First-principles data

crystalline TiC on an a-Al2O3 substrate, with 7 O/nm² at the interface was studied in r2SCAN (remark: a learned potential made the glass; this method failed its lab check), where its Φm,eff equals 3.998 eV. Within r2SCAN+rVV10 with HSE06 band edges, Pt(111) on CaTiO3(100) (orthorhombic perovskite structure) is found to have an n-SBH of 0.78 eV. the β-AlGaO3–β-Al0.5Ga1.5O3 heterointerface on a (001) β-AlGaO3 substrate was studied in a dielectric-dependent hybrid+SOC, where its CBO (β-Al0.5Ga1.5O3 − β-AlGaO3) equals -0.532 eV, its calculated bandgap of β-AlGaO3 equals 6.349 eV and its calculated bandgap of β-Al0.5Ga1.5O3 equals 5.659 eV. Within r2SCAN+rVV10, a monoclinic NbAs2 (001)/orthorhombic SrZrO3 (001) stack (remark: this method failed a lab check: work of separation) is found to have a work of interfacial separation of 1.97 J/m2. a rhombohedral Sb (0001)/cubic LuMg (100) stack was studied in r2SCAN+rVV10, where its work of interfacial separation equals 2.37 J/m2, its shortest nearest-neighbor distance across the interface equals 2.86 Å and its ΔΦ (Sb relative to LuMg) equals 0.89 eV. cubic CdS (110) on tetragonal CuAlTe2 (110) was studied in HSE06, where its VBO (CdS − CuAlTe2) equals -1.56 eV. Within HSE06, cubic GaP (100) on cubic CuCl (100), lattice match 2 (remark: not checked against measurements) is found to have a VBO (GaP − CuCl) of -0.52 eV and a CBO (GaP − CuCl) of -0.66 eV. the Bi (0001)–C49-type HfSi2 (111) interface was studied in r2SCAN+rVV10, where its work of separation (WoS) equals 0.76 J/m2, its θc equals 0 deg and its interfacial spacing d equals 2.37 Å.